Computed values

| Crystal | Space group | System | Method | Result |
|---|---|---|---|---|
| Zn5In2Te6Se2 | Cm | - | PBEsol | orientationally averaged effective hole mass (harmonic average) 0.269 m_e; energy of mixing ΔE<sub>mix</sub> (reference states: Zn<sub>5</sub>In<sub>2</sub>Se<sub>8</sub> and Zn<sub>5</sub>In<sub>2</sub>Te<sub>8</sub>, both in space group I-4m2) 12.63 meV atom⁻¹ |
| BaSr2CaSb2O | I4mm | - | PBEsol | CBM effective mass 0.19 m_e |
| Mg<sub>4</sub>Ir<sub>2</sub>GeSi | #187 | As substitutional on Ge (As<sub>Ge</sub>), 1-in-4 replacement | r2SCAN | substitutional energy -0.04 eV |
| Y<sub>2</sub>NiGe | #11 | (010) face, 8.2 Å thick film | r2SCAN | mean distance to the closest neighbouring atom 2.618 angstrom; z<sub>max</sub> − z<sub>min</sub> of the slab's atomic positions 6.239 angstrom; shortest interatomic distance 2.485 angstrom |
| InB<sub>4</sub>N<sub>4</sub>P | #160 | - | r2SCAN | N(E) within ~0.4 eV of E<sub>F</sub> 0.124 states/eV per atom |
| NdRu₂CP | Cmcm, orthorhombic | - | PBEsol | V/N 14.7 Å³/atom |
| InSe | #59 | Sn substitutional on In (Sn<sub>In</sub>) (6-fold site), 1-in-12 replacement | r2SCAN | N(E) within ~0.4 eV of E<sub>F</sub> 0.158 states/eV per atom |
| LaRh<sub>2</sub>SbAs | #129 | - | PET-OMat-S (machine-learned potential) | G<sub>H</sub> 36.21 GPa; VRH-averaged elastic modulus E 98.50 GPa; C<sub>11</sub> 167.9 GPa; C<sub>12</sub> 80.46 GPa; C<sub>13</sub> 97.14 GPa; C<sub>33</sub> 172.7 GPa |